Simulation summary

KGe2N3 (Cmc21) / r2SCANh / volume 12.9 Å³ per atom
L12 ScPt3 (No. 221) / DFT (r2SCAN) / density 16.63 g/cm³ / energy above competing phases -134 meV/atom / cohesive energy 6.39 eV/atom / states at Fermi level 0.73 per eV per atom
Gd3Lu4ScH8O8 (P1) / hybrid DFT (HSE06) / computed least direct gap 4.76 eV / computed band gap with spin-orbit coupling 4.56 eV
(10-10) PdPt3Pb4 surface (No. 164), slab: large / DFT (r2SCAN) / adsorption energy of H by r2SCAN -0.36 eV / adsorption energy of S by r2SCAN -0.41 eV / adsorption energy of H less that of S by r2SCAN 0.04 eV
(10-11) AgSbO3 surface (No. 167), slab: large / the study of adsorption in HSE06+D4 (starting from r2SCAN's structures) / adsorption energy of OH by HSE06+D4 0.49 eV
NaZrNbSi2As2 (No. 25), no spin / DFT (r2SCAN) / density 4.95 g/cm³ / cohesive energy 4.73 eV/atom / states at Fermi level 0.244 per eV per atom
WMoO6 (No. 7) / DFT (r2SCAN) / volume 13.2 Å³ per atom
CaWO4 (I41/a) / hybrid DFT (HSE06) / formation energy -2.67 eV per atom [experiment: formation enthalpy = -392.5 kcal/mol, or -2.837 eV/atom (298 K)]
SnRuTe (P21/c) / hybrid DFT (HSE06) / computed band gap 0.63 eV
Zr8N9 (P-3m1) / r2SCAN, for its lowest face / surface energy 0.45 J/m² / work function 5.56 eV
(11-20) HfTiRu4Ge2 surface (No. 166) / DFT (r2SCAN) / surface energy 2.32 J/m²
La3Ag4Sn4 (No. 71) / DFT (r2SCAN) / density 7.86 g/cm³ / energy above competing phases -33 meV/atom / cohesive energy 3.93 eV/atom / states at Fermi level 0.25 per eV per atom
Ge2VO6 (No. 65) / r2SCAN+U / net magnetic moment 0.00 μB per atom
Sc4Mg23 (No. 216) / DFT (r2SCAN) / formation energy 0.01 eV per atom
BiAlO3 (No. 54) / DFT (r2SCAN) / shear modulus 53 GPa / Young's modulus 135 GPa
(001) Ta15C13 surface (No. 71) / DFT (r2SCAN) / surface energy 1.54 J/m²